When P substituting for C (site 2 of 3) in Ta4TiC5 (R-3m) (1 in 20) is calculated with DFT-HSE06, the substitutional energy is 2.12 eV.

We ran DFT (LDA) on the (112̄0) surface plane of Zr₄AsN₂S (P6̄m2) (8.4 Å film) and found that its workfunction is 3.62 eV.

When MnFePd₂Ni₄ (P4/mmm) (under +0.5% of biaxial strain in the (001) plane) is calculated with DFT-r2SCAN, the near-Fermi-level density of states (DOS, window half-width ≈ 0.4 eV) is 0.533 states/eV per atom and the maximum site-projected spin moment is 3.825 Bohr magnetons.

We ran DFT-PBEsol on the (100) surface plane of MnPd₂Ga (I4/mmm) (7.9 Å film) and found that its near-Fermi-level density of states (DOS, window half-width ≈ 0.2 eV) is 0.555 states/eV per atom and its maximum site-projected spin moment is 4.199 Bohr magnetons.